DFT results

With RPBE//rev-vdW-DF2, we obtain for RuOF on the (0001) surface of ruthenium precovered with 23.6 boron atoms per nm² (simulation cell of 1.02 nm² in the surface plane) (remark: the same calculation in rev-vdW-DF2 missed its lab check on clean surfaces; a pose with a barely broken bond is lower; an adsorbed state may be short-lived; the layer has a lower arrangement that the search missed; the search may have missed a lower arrangement of the layer) an adsorption energy (negative if bound) of -5.36 eV and a change in adsorption energy from the clean surface (positive if weaker) of -1.42 eV. With HSE06-D3//r²SCAN+rVV10, we obtain for trimethyl(pyrrolidino)silane adsorbed on Si(100)-(2×1), with one H on each dimer atom (intact molecule, surface coverage 0.85 nm^-2) (remark: not checked against measurements) an adsorption energy (negative if bound) of -0.64 eV.